methyl-terminated amorphous SiO2 with residual OH (2.8 Si-CH3 and 1.4 OH per nm²), a model of SiOCH, reaction O-H* + HfCp(OMe)3 → O-Hf(C5H5)(OMe)2* + MeOH (HfCp(OMe)3 = (cyclopentadienyl)trimethoxohafnium), in-plane cell area 1.45 nm², pressure of the gas 10 Pa; transition-state theory on r²SCAN+rVV10 (remark: this method missed its lab check on sticking probabilities; one patch of a glass that a learned potential made; the slab may have a lower form); Arrhenius activation energy for reaction from the adsorbed state (250 °C) 0.17 eV; log₁₀ of the Arrhenius prefactor for the surface reaction starting from the adsorbed state, in s⁻¹, at 250 °C 13.1; log10[k(250 °C)/s⁻¹] for the adsorbed precursor state reacting 11.5; log10 kr (reverse reaction, kr in s⁻¹) at 250 °C 8.8; log10 of the reactive sticking probability at 250 °C -0.7
low-density non-crystalline InGaZnO4 (mass density 5.53 g/cm³), O atom (bonded to 3 In; 3.11 Å from the defect) at an O vacancy (charge 0; the missing O was bonded to 2 In and 2 Ga; nearest metals Ga at 1.7 Å, In at 1.8 Å, In at 2.4 Å, Ga at 2.5 Å and In at 3.3 Å); HSE06 on r²SCAN geometries (remark: such values missed their lab check; a learned potential made the glass); ¹⁷O quadrupolar coupling constant C_Q 4.82 MHz